Calculated properties

With PBEsol+DMFT, we obtain for Cs2NiCl5 (P4/mmm) a largest lasting magnetic moment of any d shell in the paramagnetic regime of 0.915 μB, a maximum equal-time d-shell moment of 1.420 μB and a quasiparticle mass enhancement of 4.429.
With PBEsol+DMFT, we obtain for V5Te4 (I4/m, tetragonal) (at 1.5 GPa) a largest lasting magnetic moment of any d shell in the paramagnetic regime of 1.901 μB and a maximum equal-time d-shell moment of 2.580 μB.
With PBEsol+DMFT, we obtain for TaMoS2Te2 (P3m1, trigonal) a largest lasting magnetic moment of any d shell in the paramagnetic regime of 0.098 μB, a maximum equal-time d-shell moment of 1.770 μB and a quasiparticle mass enhancement of 1.011.
Calculations on Sc2FeC2 (C2/m) with PBEsol+DMFT yield a largest lasting magnetic moment of any d shell in the paramagnetic regime of 0.680 μB, a maximum equal-time d-shell moment of 1.860 μB and a quasiparticle mass enhancement of 1.768.
Calculations on VCrPt6 (P-6m2, hexagonal) with PBEsol+DMFT yield a largest lasting magnetic moment of any d shell in the paramagnetic regime of 3.514 μB and a maximum equal-time d-shell moment of 3.767 μB.
With PBEsol+DMFT, we obtain for Fe5NiPt6 (Immm, orthorhombic) (remark: not the ground state) a largest lasting magnetic moment of any d shell in the paramagnetic regime of 2.661 μB and a maximum equal-time d-shell moment of 2.867 μB.
Calculations on La2Cu2O5 (Pbam, orthorhombic) with PBEsol+DMFT yield a largest lasting magnetic moment of any d shell in the paramagnetic regime of 0.781 μB and a maximum equal-time d-shell moment of 0.921 μB.
Calculations on Ti2CrCoPt2Al2 (Pmmm, orthorhombic) (+1.5% uniaxial strain along [100], other dimensions held) with PBEsol+DMFT yield a largest lasting magnetic moment of any d shell in the paramagnetic regime of 0.525 μB, a maximum equal-time d-shell moment of 1.866 μB and a quasiparticle mass enhancement of 1.562.
Calculations on Co2Ni2Cu3 (Imm2) (-1.5% uniaxial strain along [001], other dimensions held) with PBEsol+DMFT yield a largest lasting magnetic moment of any d shell in the paramagnetic regime of 1.278 μB, a maximum equal-time d-shell moment of 1.709 μB and a quasiparticle mass enhancement of 3.258.
Calculations on FeCo2B (Pnma, orthorhombic) (-0.5% biaxial strain in the (100) plane) with PBEsol+DMFT yield a largest lasting magnetic moment of any d shell in the paramagnetic regime of 1.547 μB, a maximum equal-time d-shell moment of 2.226 μB and a quasiparticle mass enhancement of 2.464.
With PBEsol+DMFT, we obtain for Mn3CP (Cmcm, orthorhombic) a largest lasting magnetic moment of any d shell in the paramagnetic regime of 1.914 μB and a maximum equal-time d-shell moment of 2.590 μB.
Calculations on H2V2O5 (C2/m, monoclinic) with PBEsol+DMFT yield a largest lasting magnetic moment of any d shell in the paramagnetic regime of 0.716 μB, a maximum equal-time d-shell moment of 1.587 μB and a quasiparticle mass enhancement of 2.142.